Computed values

crystal; symmetry; system; theory; remark; result; experiment
NbTiSi₂; Pmc2₁; -; vdW-DF3-opt1; doubtful: it includes the strain energy of another functional's geometry; enthalpy of formation -0.7 eV atom⁻¹; -
K₄OI₂; I4/mmm; -; r²SCAN0; -; calculated Eg^dir 3.534 eV; -
HgCaSrGe; I4̄m2; -; DFT (PBEsol); -; volume per atom 27 Å³ per atom; -
Ru2Ge; Fm-3m; -; DFT-LDA; -; "electronic density of states near the Fermi level (within about 0.2 eV) 1.293 states/eV per atom; mean magnitude of the group velocity on the Fermi surface 4.536 10⁵ m/s"; -
Nb3Mo4; R3m; -; MS2; -; volume per atom 17 Å³ per atom; -
Ge₂STe; Cm; (100) biaxial strain, ε = +0.5%; DFT-LDA; -; "strain energy Es 0.380 meV/atom; average of the two in-plane principal stresses (tension taken as positive) 0.551 GPa"; -
Zn₃Pt₂Ba; P6/mmm; -; r2SCAN meta-GGA; -; ρ(300 K) 18 μΩ·cm; -
1T-hafnium diselenide; -; -1.6% [112̄0] uniaxial strain; PBE0; -; calculated band gap Eg 1.8 eV; unstrained HfSe2 (P-3m1): band gap 1.1 eV
ZnPt₃CaSr; R3m; at a pressure of 20 GPa; WC; -; volume per atom 17 Å³ per atom; -
CoSi₂Al₆; P6̄2m; -; DFT (PBEsol); -; "single-crystal elastic constant C33 186.9 GPa; single-crystal elastic constant C44 65.73 GPa; Hill-averaged Poisson ratio 0.222; speed of sound (longitudinal, polycrystalline) 7.716 km/s; polycrystalline shear wave velocity 4.611 km/s; Debye temperature (elastic) 614.6 K"; -
A15 Mo₃Ge; -; -; DFT-LDA; -; electronic density of states near the Fermi level (within about 0.4 eV) 0.466 states/eV per atom; -
AlPd₆Ta; P4/mmm; -; HSE06 hybrid DFT; -; "electronic density of states near the Fermi level (within about 0.2 eV) 0.105 states/eV per atom; Hill shear modulus 95.51 GPa; modulus of elasticity (Hill average) 246.9 GPa; single-crystal elastic constant C11 300.9 GPa; single-crystal elastic constant C12 148.7 GPa; single-crystal elastic constant C13 149.7 GPa"; -
CaSnS2; P4/mmm; -; DFT-LDA; -; lowest zone-center optical phonon frequency (negative if imaginary) 57.94 cm-1; -
Pb₂Tl₂S₃; C2/m; -; LDA (VWN); doubtful: the gap is so narrow that the bands may be inverted; CBM effective mass 0.18 m0; -
Cr₇Ge; Pm3̄; -; r2SCAN meta-GGA; -; electronic density of states near the Fermi level (within about 0.2 eV) 0.762 states/eV per atom; -
Al₃Ag₂CuO₆; C2/m; -; r2SCAN meta-GGA; -; "average nearest-neighbor distance around Cu (CN = 2) 1.946 Å; average nearest-neighbor distance around Ag (CN = 2) 2.069 Å"; -
VHf₃CN₃; Pmmm; -; SCAN+rVV10; -; spin polarisation in the vicinity of the Fermi level 29.74 %; -
CrVO4-type InPO4; Cmcm; -; r2SCAN meta-GGA; -; enthalpy of formation -2.3 eV atom⁻¹; -
orthorhombic ruthenium diboride; -; applied [001]–[100] shear of +0.75%; HSE06 hybrid DFT; -; lowest zone-center optical phonon frequency (negative if imaginary) 151.5 cm-1; -
Ru₂Mo₂CN; Imm2; -; DFT (PBEsol); -; lowest zone-center optical phonon frequency (negative if imaginary) -30.18 cm-1; -
Ta₂Cr₂C₃; C2/m; (010) biaxial strain, ε∥ = +3%, ε⊥ = 0; SevenNet-l3i5 (machine-learned potential); -; lowest zone-center optical phonon frequency (negative if imaginary) 80.75 cm-1; -
Cu2GaAlS4; I-42m; -; r²SCAN+D3(BJ)-ATM; -; total (electronic + ionic) dielectric constant 9; -
AlGa₄As₃Sb₂; R3m; (101̄0) biaxial strain, ε = -2.4%; DFT-LDA; -; calculated band gap Eg 0.0 eV; -
In₃BiSe₆; Pm; -; r²SCAN+D3(BJ); -; volume per atom 27 Å³ per atom; -
AlGa₂Rh₃; P4/mmm; -; DFT (PBEsol); -; "calculated density 9.873 g/cc; average nearest-neighbor distance 2.584 Å; length of lattice vector a 2.986 Å; c 8.961 Å; average of the 8 shortest interatomic distances from the Rh site 2.586 Å"; -
Sn₂Sb₃As₃; Fmm2; -; r2SCAN meta-GGA; -; volume per atom 27 Å³ per atom; -
Mn₂GeSiAs₄; I4̄; -; DFT (PBEsol); not the ground state; net spin moment 1.0 μ_B/atom; -
Zn₄CdS₄Se; R3m; -; PET-MAD-S 1.6 (machine-learned potential); -; "Hill shear modulus 27.41 GPa; modulus of elasticity (Hill average) 72.45 GPa; single-crystal elastic constant C11 104.6 GPa; single-crystal elastic constant C12 50.24 GPa; single-crystal elastic constant C13 41.94 GPa; single-crystal elastic constant C33 133.8 GPa"; -
Ni₄Nb; I4/m; -; r²SCAN-L; -; electronic density of states near the Fermi level (within about 0.2 eV) 1.203 states/eV per atom; -
SnO (tin monoxide); Pmn2₁; (001) biaxial strain, ε = +2%; r²SCAN+rVV10; doubtful; c 3.883 Å; -
Al₃In₂PAs₄; I4̄m2; -; r2SCAN meta-GGA; -; "lowest zone-center optical phonon frequency (negative if imaginary) 50.74 cm-1; ⟨ε∞⟩ 9.259; orientationally averaged refractive index in the long-wavelength limit 3.043"; -
Sr2PtH4; I4/mmm; +1% biaxial strain in the (001) plane; DFT (PBEsol); without LO-TO splitting; highest phonon wavenumber at q = 0 (without LO–TO splitting) 1995 cm-1; -